Computed values

| Formula | Space group | Method | Result |
|---|---|---|---|
| GdPd₂Ga | Pnma, No. 62 | r2SCAN | nearest neighbours (Pd–Ga) 2.54 Å; nearest neighbours (Gd–Ga) 3.02 Å |
| TiFeCo₂Ir₂Al₂ | P4̄m2, No. 115 | r2SCAN | net moment 0.75 μB/atom |